Compound	System	Functional	Shortest scandium-aluminum distance [Å]	Shortest Sc–Sc interatomic distance [Å]	Segregation-induced normal expansion of the grain boundary, relative to the undecorated boundary [Å]
Sc substituting for Al at the Σ5 (210)[001] symmetric tilt grain boundary in L12 Al₃Sc	0.89 solute atoms per nm²	r²SCAN	2.82	3.03	0.05